Calculated properties

formula  symmetry  system  theory  remark  result
a-In–Ga–Zn–O with cation ratio In:Ga:Zn = 2:1:2  -  O atom (of a hydroxyl; neighbours In at 2.12 Å (which has 6 O), Zn at 2.15 Å (5 O), In at 2.34 Å (6 O); H at 1.005 Å; 1.0 Å from the defect) at interstitial H (charge +1; as a hydroxyl; nearest metals In at 2.5 Å, In at 2.7 Å, In at 2.8 Å, Zn at 2.8 Å and In at 2.9 Å)  HSE06 ΔSCF on r²SCAN geometries  a learned potential made the glass; includes a lasting rearrangement of the glass; without the cell's charged background, about 0.2 eV higher per unit of positive charge  core-level O 1s binding-energy shift (relative to its element's mean in the defect-free film) 0.98 eV
zinc-blende GaAs  F-43m  Be on Ga's site, charge -1  HSE06 (partly with r²SCAN force constants) + T-matrix  not checked against measurements; the defect's scattering is probably a little low; a weak resonance can come from the cell's size  resonant phonon-scattering frequency 3.7 THz
gas-phase dissociative attachment (e + As(NH2)2 → NH2⁻ + As(NH2))  -  -  ωB97M-V//ωB97X-D3(BJ)  not checked against measurements; a ground state's spin is unsure  thermochemical threshold energy at 0 K 2.17 eV
a Si vacancy near the interface of pseudomorphic Si0.75Ge0.25 on Si(001)  -  7.5 Å into the Si from interface 1, at a site bonded to 4 Si  HSE06 hybrid DFT  one site in one model; this method missed its lab check  isotropic Si-29 hyperfine coupling of the atom with the most spin (charge state +1) -287.5 MHz
OH-terminated a-WO3 (4.1 OH/nm²) as a model for tungsten native oxide  -  reaction BuPO3H2 → O2P(OH)Bu* + H* (by O-H scission; BuPO3H2 = butylphosphonic acid), supercell area of 1.46 nm²  r²SCAN+rVV10  one patch of a glass that a learned potential made; the product is barely a minimum  length of the new H-O bond in the product 1.05 Å; length of the new O-W bond in the product 2.00 Å
a-InGaO (In:Ga = 1:2)  -  Ga atom (bonded to 6 O at 1.86 to 2.20 Å), melt-quench model no. 1, without defects  HSE06 on r²SCAN geometries  such values missed their lab check; a learned potential made the glass  quadrupole coupling C_Q of ⁷¹Ga 29.8 MHz
amorphous InGaZnO4 with 6.9 OH per nm²  -  reaction O-H* + O-W(NtBu)2(NMe2)* → (O)2W(NtBu)2* + HNMe2 (later ligand exchange; following O-H* + W(NtBu)2(NMe2)2 → O-W(NtBu)2(NMe2)* + HNMe2; the grafted W is bonded to one O and one OH of the surface), 1.16 nm² cell  transition-state theory on ωB97M-V//r²SCAN+rVV10  r2SCAN+rVV10 missed its lab check on barriers; one patch of a glass that a learned potential made  log10 of the rate constant of crossing the barrier in s⁻¹ (100 °C) -1.7; log10 of the rate constant of crossing the barrier in s⁻¹ (200 °C) 1.3; log10 of the rate constant of crossing the barrier in s⁻¹ (300 °C) 3.3; log10 of the rate constant of crossing the barrier in s⁻¹ (400 °C) 4.7
(101)-oriented α-cristobalite SiO2 with a single-silanol surface concentration of 4.9 × 10¹⁴ cm⁻²  -  Mo atom (in Cl3H3MoN2; bonded to N and 3 Cl, and to O of the surface) of the adsorbed product of the step O-MoCl4* + N2H4 → O-MoCl3(NHNH2)* + HCl (earlier: MoCl5 binds at O-H and loses Cl as HCl), areal coverage of 0.61 per square nanometer  r²SCAN ΔSCF on r²SCAN+rVV10 geometries  not checked against measurements; the product may have lower forms; about the mean of a spin-split line; functionals disagree widely; less sure for a transition metal in a compound  core-level Mo 3d5/2 binding-energy shift (relative to Mo bonded to 6 C in gaseous hexacarbonylmolybdenum) 2.18 eV; initial-state part of the Mo 3d5/2 shift (relative to Mo bonded to 6 C in gaseous hexacarbonylmolybdenum) 2.71 eV; final-state (screening) part of the Mo 3d5/2 shift (relative to Mo bonded to 6 C in gaseous hexacarbonylmolybdenum) -0.53 eV
monoclinic (P21/c) Hf0.5Zr0.5O2 with Y on 18.8% of the cation sites and compensating vacancies on 4.69% of the O sites  -  stress-free, one quasi-random Hf13Zr13Y6O61 cell  DFT (PBEsol)  -  mean static permittivity (at fixed strain) 18.5; lowest principal static permittivity (at fixed strain) 16.3; middle principal static permittivity (at fixed strain) 19.0; highest principal static permittivity (at fixed strain) 20.1
the gas-phase dissociative ionization e⁻ + BMe2(NEt2) → BMe2⁺ + NEt2 + 2 e⁻  -  -  ωB97M-V//ωB97X-D3(BJ)  not checked against measurements  thermochemical threshold energy at 0 K 11.17 eV
β-Si3N4(0001) with 6.0 OH/nm² and 6.0 NH/nm²  -  reaction Ru(tmm)(CO)3 → Ru(tmm)(CO)2* + CO (Ru(tmm)(CO)3 = tricarbonyl(trimethylenemethane)ruthenium), supercell area of 1.50 nm²  HSE06-D3(BJ)//r²SCAN+rVV10  r2SCAN+rVV10 missed its lab check on barriers; the slab has a lower form  activation barrier (from the adsorbed state) 1.77 eV; transition-state energy (relative to the separated reactants) 1.14 eV
decomposition of adsorbed CCHCH(O)CHCCC to adsorbed CCHCH(O)CHCC and adsorbed atomic carbon on the Ru(10-11) surface  -  -  r²SCAN+rVV10//rev-vdW-DF2  not checked against measurements  reaction energy (each species adsorbed separately) -0.91 eV
atomic Cl adsorbed on Si-terminated tetragonal MoSi2(112) precovered with 4.8 Cl per nm²  -  A = 1.24 nm²  rev-vdW-DF2  the surface itself rearranges; the layer rearranges into a higher form than its reference, and a lower one may exist  shortest bond from adsorbate Cl to surface Si 2.09 Å
the reaction Si2H6* → SiH3SiH2* + H* on Mo(110) precovered with 10.7 Si per nm²  -  1.12 nm² cell  rev-vdW-DF2  -  Si-H distance in the transition state (breaking bond) 1.62 Å; magnitude of the transition state's imaginary frequency (rigid slab) 135 cm-1; net Bader charge on the adsorbate in the transition state -0.10 e; zero-point correction to the forward barrier -0.06 eV
gas-phase reaction WCl5(NMe3) → WCl5 + NMe3  -  -  PBE0-D3(BJ)  -  W-N distance to the leaving ligand in the reactant 2.415 Å; total Wiberg-Mayer bond order to the leaving ligand 0.33; relaxed force constant of the bond that breaks 78 N/m; Bader charge on the leaving ligand in the reactant 0.15 e; electronic dissociation energy to unrelaxed fragments 181 kJ/mol
gaseous Ni(NH2)⁺  -  triplet, cation of: amidonickel  ωB97X-D3(BJ)  -  harmonic wavenumber (mode 1 of 6 in ascending order) 579 cm-1; harmonic wavenumber (mode 2 of 6 in ascending order) 634 cm-1; harmonic wavenumber (mode 3 of 6 in ascending order) 652 cm-1; harmonic wavenumber (mode 4 of 6 in ascending order) 1579 cm-1; harmonic wavenumber (mode 5 of 6 in ascending order) 3501 cm-1; harmonic wavenumber (mode 6 of 6 in ascending order) 3590 cm-1